Computed values

With PET-MAD-S 1.6 (machine-learned potential), we obtain for AlGa4Ir (I4/mcm, tetragonal) (-1.2% biaxial strain parallel to (001)) a volume of 16 Å³/atom.
With hybrid DFT (HSE06), we obtain for Ta3Co (Cmcm) a calculated band gap of 0.0 eV.